First-principles data

According to PET-OMat-S (machine-learned potential), ZnPbHg6Se8 (space group Pm, no. 6) has a frequency of the lowest Γ-point optical mode (negative values denote imaginary frequencies) of 17.12 cm-1.

At the PET-MAD-S 1.6 (machine-learned potential) level, InSbTe2 (space group C2/m, no. 12) shows a frequency of the lowest Γ-point optical mode (negative values denote imaginary frequencies) of -27.72 cm-1.

At the PET-OMat-S (machine-learned potential) level, PdNi6Cu2In3 (space group P3m1) shows a frequency of the lowest Γ-point optical mode (negative values denote imaginary frequencies) of 37.88 cm-1.

According to AM05, alpha-lithium nitride (+2% biaxial strain in the (0001) plane) has a frequency of the lowest Γ-point optical mode (negative values denote imaginary frequencies) of -34.84 cm-1.

According to MACE-MPA-0 (machine-learned potential), Y6O6TeS2 (space group P-31m, no. 162) has a frequency of the lowest Γ-point optical mode (negative values denote imaginary frequencies) of 94.56 cm-1.

At the MACE-MPA-0 (machine-learned potential) level, LaMnTiPb2 (space group I-4m2, no. 119) (remark: not the ground state) shows a frequency of the lowest Γ-point optical mode (negative values denote imaginary frequencies) of 37.21 cm-1.

At the GAM level, Ga2AlAs2P (space group P3m1, no. 156) shows a frequency of the lowest Γ-point optical mode (negative values denote imaginary frequencies) of 45.39 cm-1.

At the SOGGA level, BaCdPt (space group P4/nmm, no. 129) shows a frequency of the lowest Γ-point optical mode (negative values denote imaginary frequencies) of 58.90 cm-1.